PtNiGeSi [Pmm2, orthorhombic], (110)-oriented surface, 9.5 Å thick; DFT-PBE; work function: 4.79 eV
ordered SnS<sub>1.75</sub>Se<sub>0.25</sub> [P1, triclinic], neutral selenium on the tin site (Se<sub>Sn</sub>) (site 4 of 4), pure-element reservoirs, 24-atom supercell; DFT-r2SCAN (remark: doubtful: it includes the strain energy of another functional's geometry); defect formation enthalpy ΔH<sub>f</sub>: 2.47 eV